Computed values

We ran LAK on r²SCAN geometries on a Ga atom (bonded to 4 O; 2.47 Å from the defect) at interstitial H (charge -1; as a hydroxyl; nearest metals Ga at 2.5 Å, Zn at 2.5 Å, Ga at 2.9 Å, Zn at 2.9 Å and Zn at 3.2 Å) in InGaZnO4 in a low-density amorphous state at 4.75 g/cm³ (remark: such values missed their lab check; a learned potential made the glass; metals trap two of the electrons, and in HSE06 such forms are almost never as stable as charge +1; includes a lasting rearrangement of the glass) and found that its quadrupole coupling C_Q of ⁷¹Ga is 18.6 MHz.
We ran LAK on r²SCAN geometries on a Ga atom (bonded to 4 O; 3.74 Å from the defect) at an O vacancy (charge 0; the missing O was bonded to 3 Ga; nearest metals Ga at 1.5 Å, Ga at 1.7 Å, Ga at 2.2 Å, Ga at 3.3 Å and Ga at 3.5 Å) in am-Ga2O3 (remark: such values missed their lab check; a learned potential made the glass) and found that its quadrupole coupling C_Q of ⁷¹Ga is 24.0 MHz.